First-principles data

At the TASK on r2SCAN+rVV10 geometries level, a polar Pca2_1 ZrO<sub>2</sub>(001) slab between the (110) faces of two molybdenum electrodes shorted together (8 cation planes thick, bcc Mo strained to fit the film, abrupt single-domain model, polarization counted from cubic fluorite, with 1/2 O removed for each outermost cation at its top interface, polarized toward the top interface) (remark: not checked against measurements) shows a normal component of the electric field within the film (negative if directed against the polarisation) of -2.3 MV/cm.
At the LAK with a full core hole on r2SCAN geometries level, an O atom (neighbours Ga at 1.78 Å (which has 4 O), Ga at 1.87 Å (5 O), Ga at 2.09 Å (6 O)) in amorphous Ga-Zn-O with Ga:Zn = 5:1 (pristine, quenched model 7, 1 eV broadening, energies calibrated against the measured ZnO peak) (remark: not checked against measurements; a learned potential made the glass) shows an O K-edge XANES peak height (absolute cross section, peak 1 of 2) of 1.06 Mb and a peak absorption cross section at the oxygen K edge (2nd peak out of 2) of 0.79 Mb.